Calculations on monoclinic Y₆Si₂AsTe₃ (#12) with r2SCAN+rVV10 yield a free-carrier plasma energy without interband screening of 3.04 eV, a lowest bare plasma energy over all polarisations of 2.71 eV, an energy of the lowest plasmon mode of 0.79 eV, an onset of interband transitions of 0.78 eV, a spectral width of the transmission window above the plasmon of 0.00 eV and a solar absorptance of an opaque sample of 63 %.

With r2SCAN+rVV10, we obtain for monoclinic YDy₂Na₃Te₆ (#12) a hole eff. mass (b direction) of 0.37 m₀, a hole mass along the a-axis of 0.37 m₀ and a hole effective mass perpendicular to the ab plane of 2.4 m₀.